Simulation summary

crystal & case & functional & remark & result \\
\hline
hydroxylated m-ZrO$_{2}$($\bar{1}$11) slab carrying 4.5 bridging OH per nm² & reaction [C4H8O]H* + Hf(NMe2)4 → [C4H8O]Hf(NMe2)3* + HNMe2 (Hf(NMe2)4 = tetrakis(dimethylamido)hafnium) at a full inhibitor layer of butanal (bound by butanal + H* → C4H9O*; 3.0 per nm²), less one molecule per cell,, 1.33 nm² cell & HSE06-D3(BJ)//r2SCAN+rVV10 & not checked against measurements & reaction energy (from the separated reactants to the adsorbed products) -1.64 eV \\
*CHOH → *COH + *H on NbSi$_{2}$(10$\bar{1}$2) (Si-terminated) & - & rev-vdW-DF2 & not checked against measurements; the surface itself rearranges & reaction energy (each species adsorbed separately) -0.02 eV \\